Computed values

Crystal, System, Method, Remark, Energy per atom relative to the bulk metal [eV], Binding energy per atom against free atoms (positive if bound) [eV]
Ir_4 on fully CH3-terminated Si(111) (one CH3 on each top Si atom), "lowest-energy geometry found, no chemical reaction with the support", rev-vdW-DF2, the same calculation in r2SCAN+rVV10 missed its lab check, 3.71, 4.00